Computed values

Crystal  Space group  Case  Method  Remark  Result
AuZn5  P-62m, No. 189  biaxial ε∥ = -1%, (0001) plane  BEEF-vdW  -  cell volume per atom 16 Å³/atom
Zn2SnTeSe3  Cm  -  PET-MAD-S 1.6 (machine-learned potential)  -  ΔEf -0.6 eV/atom
Re3MoSe2Te6  P3m1, No. 156  -  DFT-HSE06  doubtful: it includes the strain energy of another functional's geometry  ΔEf 0.0 eV/atom
Sr5CaAg4Zn2  C2/m  -  PET-OMat-S (machine-learned potential)  -  cell volume per atom 30 Å³/atom
MgHg2Te3  Imm2, No. 44  pressurized to 2 GPa  GW (G0W0@HSE06)  -  theoretical energy band gap 1.4 eV
CSi3  P2/m, No. 10  -  DFT-HSE06  -  cell volume per atom 15 Å³/atom
MgPb3Ga4O10  P1, No. 1  -  SevenNet-0 (machine-learned potential)  -  ΔEf -1.7 eV/atom
Sr2TaNbO7  Cm  -3% biaxial strain in the (001) plane  DFT-PBEsol  without LO-TO splitting  highest optical phonon frequency at Γ 880 cm^-1
Fr4AuBr3  Cmmm  -  DFT-HSE06  -  ΔEf -1.5 eV/atom
Al2C  P63/mmc, No. 194  -  HSE12+SOC  -  theoretical energy band gap 0.6 eV
Cs2CaTe2  Ibam, No. 72  -  PET-OMAD-S (machine-learned potential)  -  ΔEf -1.3 eV/atom
PoGa2Te4  I4/m, No. 87  -  TASK  -  effective mass of electrons 0.24 mₑ
fergusonite LuNbO4  -  +0.8% [100] uniaxial strain  DFT-PBEsol  -  energy difference ΔE with respect to the unstrained lattice 0.313 meV/atom; longitudinal stress in uniaxial tension (+) or compression (−) 1.056 GPa
ZrTiSe2Te2  P2/m, No. 10  -  r2SCAN+D3(BJ)  -  D(E) averaged from about 0.2 eV below to about 0.2 eV above EF 0.216 states/eV per atom
BaCa3Zn4Ge4  C2/m, No. 12  -  vdW-DF2  -  cell volume per atom 26 Å³/atom
Sc6Sn2N  Fm-3m, No. 225  -  HSEsol  -  D(E) averaged from about 0.2 eV below to about 0.2 eV above EF 0.752 states/eV per atom